Na2CaOF2 in P4/mmm, #123, [001] axis strained uniaxially by +1% / revPBE+D3(BJ) / volume: 17.1 Å3/atom
Cr3Si-type Nb3Al, (110) biaxial strain, ε = +1% / DFT-PBEsol / volume: 17.0 Å3/atom
Mg2ZrSnO6 in I4/m, #87 / DFT-PBEsol / volume: 12.1 Å3/atom
HfZr3O8 in Pmm2, #25, (100) biaxial strain, ε = -1.6% / DFT-PBE / volume: 11.3 Å3/atom